revTPSS run on hexagonal Ni3N finished: mass per unit volume = 8.29 g/cc, density of states at the Fermi level = 0.55 per eV per atom; vs observed: Ni3N (hexagonal, P6322): density = 7.66 g/cm³
r2SCAN run on B20 PtGa finished: mass per unit volume = 14.76 g/cc, signed distance to the hull of all other phases (positive above) = 36 meV/atom, cohesive energy = 4.92 eV atom⁻¹, density of states at the Fermi level = 0.21 per eV per atom
r2SCAN run on Ti8Sb [#139] finished: formation enthalpy = -0.2 eV atom⁻¹
r2SCAN run on MoP [#187] finished: mass per unit volume = 7.31 g/cc, signed distance to the hull of all other phases (positive above) = -114 meV/atom, cohesive energy = 5.22 eV atom⁻¹, density of states at the Fermi level = 0.37 per eV per atom; vs observed: density = 7.34 g/cm³ (hexagonal, 298 K)
HSEsol run on CuNbO3 [#161] finished: formation enthalpy = -2.1 eV atom⁻¹
r2SCAN+rVV10 run on Cd4Se3S [Pmm2] finished: shear modulus μ = 15 GPa, Young's modulus = 41 GPa
r2SCAN run on La5Ge4(001) surface [#62] finished: work function φ = 2.4 eV
r2SCAN run on Li7MnTa8O24 [C2/m] finished: bulk modulus B0 = 127 GPa
RPBE run on Hf2SiSe2(0001) surface [#166] finished: DFT (RPBE) adsorption energy for H* = 1.02 eV
LDA run on Zr3O [#155] finished: bulk modulus B0 = 152 GPa
r2SCAN run on CaRuPF [#129] finished: shear modulus μ = 49 GPa, Young's modulus = 127 GPa
r2SCAN run on enargite Cu3AsS4(120) surface finished: surface energy σ = 0.3 J/m^2